Calculated properties

When Y_Ru (q = 0) (site 2 of 2) in Y-Ru-Au compound Y5Ru2Au (space group Fmmm) (cell size N_atoms = 32) is calculated with DFT-r2SCAN, the average outward breathing displacement of the defect's nearest neighbours is 0.226 Å and the max. displacement of host atoms is 0.358 Å.
We ran DFT-r2SCAN on V_Hg (q = 0) in manganese mercury selenide (MnHgSe2) (space group P6_3/mmc) (cell size N_atoms = 32) and found that its average outward breathing displacement of the defect's nearest neighbours is 0.001 Å and its max. displacement of host atoms is 0.022 Å.
When a neutral As-on-P antisite (next to 4 In) in In5Al3P3As5 (space group Pm) (32-atom cell) is calculated with DFT-HSE06, the average outward breathing displacement of the defect's nearest neighbours is 0.055 Å and the max. displacement of host atoms is 0.067 Å.
We ran DFT-r2SCAN on Hf_As (q = 0) (site 2 of 2) in calcium scandium hafnium arsenide (Ca3Sc2HfAs6) (space group C2/m) (cell size N_atoms = 36) and found that its average outward breathing displacement of the defect's nearest neighbours is 0.232 Å and its max. displacement of host atoms is 0.603 Å.
We ran DFT-r2SCAN on a neutral Se vacancy (site 4 of 4) in Mg4CdZnSe6 (space group P2/m) (24-atom cell) and found that its average outward breathing displacement of the defect's nearest neighbours is 0.035 Å and its max. displacement of host atoms is 0.059 Å.
We ran DFT-r2SCAN on Pd_Ti (q = 0) (site 1 of 2) in Ti-Pt-Pd compound Ti2Pt3Pd3 (space group P6_3/mmc) (cell size N_atoms = 48) and found that its average outward breathing displacement of the defect's nearest neighbours is 0.031 Å and its max. displacement of host atoms is 0.044 Å.
We ran DFT-r2SCAN on V_Zn (q = 0) (site 3 of 4) in cadmium mercury zinc sulfide (CdHgZn4S6) (space group P3m1) (cell size N_atoms = 36) and found that its average outward breathing displacement of the defect's nearest neighbours is -0.013 Å and its max. displacement of host atoms is 0.246 Å.
When V_Zr (q = 0) in Zr2Cu2GeSiAs2 (space group P-4m2) (cell size N_atoms = 32) is calculated with DFT-r2SCAN, the average outward breathing displacement of the defect's nearest neighbours is -0.035 Å and the max. displacement of host atoms is 0.097 Å.
When V_As (q = 0) in palladium copper arsenide (Pd4Cu3As) (space group I4/mmm) (cell size N_atoms = 32) is calculated with DFT-r2SCAN, the average outward breathing displacement of the defect's nearest neighbours is -0.009 Å and the max. displacement of host atoms is 0.145 Å.
When a neutral Pd-on-Ca antisite in Ca2PdNi3As4 (space group P-4m2) (30-atom cell) is calculated with DFT-r2SCAN, the average outward breathing displacement of the defect's nearest neighbours is -0.014 Å and the max. displacement of host atoms is 0.055 Å.
When a neutral As-on-Ga antisite (site 4 of 4) in Ga4AlAs5 (space group Cm) (30-atom cell) is calculated with DFT-r2SCAN, the average outward breathing displacement of the defect's nearest neighbours is 0.143 Å and the max. displacement of host atoms is 0.185 Å.
We ran DFT-PBEsol on V_In (q = 0) (next to 4 P) in In5Ga3P6Sb2 (space group Fmm2) (cell size N_atoms = 32) and found that its average outward breathing displacement of the defect's nearest neighbours is -0.280 Å and its max. displacement of host atoms is 0.317 Å.
When V_Y (q = 0) in YMnGeO5 (space group P-1) (cell size N_atoms = 32) is calculated with DFT-r2SCAN, the average outward breathing displacement of the defect's nearest neighbours is 0.227 Å and the max. displacement of host atoms is 0.496 Å.
We ran DFT-r2SCAN on V_Se (q = 0) in Sc4AuSeS2 (space group P2/m) (cell size N_atoms = 32) and found that its average outward breathing displacement of the defect's nearest neighbours is -0.036 Å and its max. displacement of host atoms is 0.214 Å.
When a neutral Cu-on-Al antisite (site 5 of 5) in Ag2Cu5Al5 (space group P3m1) (48-atom cell) is calculated with DFT-r2SCAN, the average outward breathing displacement of the defect's nearest neighbours is -0.021 Å and the max. displacement of host atoms is 0.053 Å.
When a neutral N vacancy (next to 4 V and 2 W) in V2W2CN3 (space group Fmm2) (24-atom cell) is calculated with DFT-r2SCAN, the average outward breathing displacement of the defect's nearest neighbours is 0.022 Å and the max. displacement of host atoms is 0.038 Å.
When a neutral Au vacancy in AuAg5In2 (space group Pbam) (32-atom cell) is calculated with DFT-r2SCAN, the average outward breathing displacement of the defect's nearest neighbours is -0.044 Å and the max. displacement of host atoms is 0.103 Å.
When V_Sn (q = 0) in Ti-Ga-Sn compound Ti5Ga2Sn (space group Fmmm) (cell size N_atoms = 32) is calculated with DFT-PBEsol, the average outward breathing displacement of the defect's nearest neighbours is -0.258 Å and the max. displacement of host atoms is 1.196 Å.
When V_Co (q = 0) (site 2 of 4) in Hf-Co-Cu compound Hf3Co8Cu (space group R3m) (cell size N_atoms = 36) is calculated with DFT-PBEsol, the average outward breathing displacement of the defect's nearest neighbours is -0.054 Å and the max. displacement of host atoms is 0.061 Å.
We ran DFT-r2SCAN on V_As (q = 0) in AgIn3As2Se2 (space group P-4m2) (cell size N_atoms = 32) and found that its average outward breathing displacement of the defect's nearest neighbours is -0.243 Å and its max. displacement of host atoms is 0.262 Å.
When Al_Ge (q = 0) in yttrium platinum aluminum germanide (Y3PtAl3Ge2) (space group P-62m) (cell size N_atoms = 27) is calculated with DFT-r2SCAN, the average outward breathing displacement of the defect's nearest neighbours is -0.006 Å and the max. displacement of host atoms is 0.046 Å.
We ran DFT-r2SCAN on V_Ir (q = 0) (site 2 of 2) in tungsten titanium iridium oxide (WTiIr2O8) (space group Cmm2) (cell size N_atoms = 24) and found that its average outward breathing displacement of the defect's nearest neighbours is 0.070 Å and its max. displacement of host atoms is 0.315 Å.
We ran DFT-r2SCAN on V_Cr (q = 0) in chromium aluminum telluride (Cr4AlTe8) (space group F-43m) (cell size N_atoms = 26) and found that its average outward breathing displacement of the defect's nearest neighbours is 0.004 Å and its max. displacement of host atoms is 0.155 Å.
When a neutral Ge vacancy (site 2 of 6) in Ge11Si (space group P1) (36-atom cell) is calculated with DFT-r2SCAN, the average outward breathing displacement of the defect's nearest neighbours is -0.305 Å and the max. displacement of host atoms is 0.390 Å.
When V_C (q = 0) (3-fold site) in lead squarate (PbC4O4) (space group I4_1/amd) (cell size N_atoms = 36) is calculated with DFT-HSE06, the average outward breathing displacement of the defect's nearest neighbours is -0.439 Å and the max. displacement of host atoms is 0.947 Å.
When a neutral As vacancy (site 1 of 6) in AlBAs2 (space group P1) (24-atom cell) is calculated with DFT-r2SCAN, the average outward breathing displacement of the defect's nearest neighbours is -0.058 Å and the max. displacement of host atoms is 0.587 Å.
When V_Pt (q = 0) (site 1 of 3) in Sr-Pt-Ga-Sn compound Sr2Pt4Ga3Sn (space group P-4m2) (cell size N_atoms = 30) is calculated with DFT-r2SCAN, the average outward breathing displacement of the defect's nearest neighbours is -0.079 Å and the max. displacement of host atoms is 0.109 Å.
When V_Hg (q = 0) (next to 3 S and 1 Te) in Cd2Hg2STe3 (space group P3m1) (cell size N_atoms = 32) is calculated with DFT-r2SCAN, the average outward breathing displacement of the defect's nearest neighbours is -0.044 Å and the max. displacement of host atoms is 1.231 Å.
When a neutral V vacancy in VWCr2 (space group P4/mmm) (32-atom cell) is calculated with DFT-r2SCAN, the average outward breathing displacement of the defect's nearest neighbours is -0.016 Å and the max. displacement of host atoms is 0.016 Å.
We ran DFT-r2SCAN on V_Ti (q = 0) (site 5 of 5) in Zr2Ti6Si7Ge (space group Cm) (cell size N_atoms = 32) and found that its average outward breathing displacement of the defect's nearest neighbours is -0.038 Å and its max. displacement of host atoms is 0.070 Å.
When V_Ti (q = 0) (site 1 of 2) in titanium zirconium carbide (Ti4Zr2C5) (space group R-3m) (cell size N_atoms = 33) is calculated with DFT-r2SCAN, the average outward breathing displacement of the defect's nearest neighbours is 0.173 Å and the max. displacement of host atoms is 0.182 Å.
When S_Pb (q = 0) in PbN2S2 (space group P2_12_12_1) (cell size N_atoms = 40) is calculated with r2SCAN+rVV10, the average outward breathing displacement of the defect's nearest neighbours is -0.046 Å and the max. displacement of host atoms is 0.583 Å.